Computed values

Task: estimate the DFT-r2SCAN result for W6OsGa in Pm-3.
Answer: E_f 0.09 eV atom⁻¹

Task: estimate the r2SCAN+U result for LiCr2VO7 in P1.
Answer: E_f -2.19 eV atom⁻¹

Q: What does DFT-PBE give for Cs6RbPdTe2 in P-1?
A: The E_f is -0.58 eV atom⁻¹.

Task: estimate the DFT-r2SCAN result for Na2MgGaF7 in Imma.
Answer: E_f -3.24 eV atom⁻¹

Q: What does vdW-DF-cx give for BaPb2I6 in R-3?
A: The E_f is -0.99 eV atom⁻¹.

Q: What does DFT-r2SCAN give for NaCr2H6 in Fm-3m?
A: The E_f is -0.05 eV atom⁻¹.

Task: estimate the DFT-PBE result for Li2ScCu2Al in P4mm.
Answer: E_f -0.22 eV atom⁻¹

Q: What does DFT-PBE give for HgO in Pnma?
A: The E_f is -0.32 eV atom⁻¹.
Measurements on it find a formation enthalpy of -0.4705 eV/atom (298 K).

Q: What does DFT-PBE give for LaFe2O3N in P6322?
A: The E_f is -1.52 eV atom⁻¹.

Q: What does DFT-PBE give for GdMgAu2 in P63/mmc?
A: The E_f is -0.77 eV atom⁻¹.

Q: What does DFT-r2SCAN give for Cs2ZrF6 in Fm-3m?
A: The E_f is -3.66 eV atom⁻¹.

Task: estimate the DFT-r2SCAN result for ZrCr2H4 in I41/a (without spin polarization).
Answer: E_f -0.08 eV atom⁻¹

Task: estimate the r2SCAN+rVV10 result for Lu2SnTe4 in C2/m.
Answer: E_f -1.14 eV atom⁻¹

Q: What does DFT-r2SCAN give for HfMo4Sb4 in I4/m?
A: The E_f is -0.12 eV atom⁻¹.

Q: What does DFT-PBEsol give for CoOsIr in P3m1?
A: The E_f is 0.03 eV atom⁻¹.

Task: estimate the DFT-r2SCAN result for CoRhGe2 in P21/m (without spin polarization).
Answer: E_f -0.29 eV atom⁻¹